Computed values

BiHgTeI (P3m1) | r²SCAN+rVV10 | field gradient Vzz (I): 16.5 ×10²¹ V/m² | field gradient's asymmetry (I): 0.00 | quadrupole coupling size (I): 275 MHz | highest NQR line (I): 82.4 MHz
Hg2SiTe4 (I-42m) | r²SCAN+rVV10 | calculated band gap: 1.07 eV
HfZrCO (R3m, no. 160) | r2SCAN | plasma frequency: 5.72 eV | rms Fermi velocity: 7.91 ×10⁵ m/s | resistivity times mean free path: 12.9 ×10⁻¹⁶ Ω m² | lowest plasma frequency: 3.38 eV | highest plasma frequency: 6.59 eV | resistivity times mean free path along best axis: 9.95 ×10⁻¹⁶ Ω m²
Ag2In4Ga (C2/m) | r2SCAN | interband ε2 (0.5 eV): 112 | interband ε2 (0.75 eV): 88 | interband ε2 (1 eV): 76 | interband ε2 (1.25 eV): 63 | interband ε2 (1.5 eV): 39 | interband ε2 (2 eV): 20
MnPtI6 (P-31m, no. 162) | r²SCAN+U+rVV10 | nearest neighbours (Pt–I): 2.70 Å | nearest neighbours (Mn–I): 2.88 Å
Hf4InC2Bi (P-6m2, no. 187) | r2SCAN (remark: metallic, and in good metals electrons carry most of the heat) | bulk over shear modulus: 1.62 | longitudinal sound speed: 4.50 km/s | transverse sound speed: 2.62 km/s | mean sound speed: 2.91 km/s | Debye temperature: 331 K | minimum lattice thermal conductivity: 0.79 W/(m K)
CsLiPaTe4 (P21/m, no. 11) | r²SCAN+rVV10 | quadrupole coupling size (Li): 0.086 MHz | highest NQR line (Li): 0.049 MHz
AlTaW2O8 (P2/c) | HSE06 | calculated least direct gap: 1.34 eV
RbSc3F10 (Pmma, no. 51) | r²SCAN shifted to the HSE06 gap | refractive index at 589 nm (along a): 1.49 | refractive index at 589 nm (along b): 1.52 | refractive index at 589 nm (along c): 1.50
Hf3NiPd2GaAl2 (Amm2, no. 38) | r2SCAN | states at Fermi level with spin-orbit coupling: 0.24 per eV per atom
CaCoTeO6 (Cc, no. 9) | r²SCAN+U | calculated band gap: 1.70 eV
Zr5Ga2Al (I4/mcm, no. 140) | r2SCAN | resistivity times mean free path along worst axis: 25.4 ×10⁻¹⁶ Ω m² | spin polarisation of current: 35 %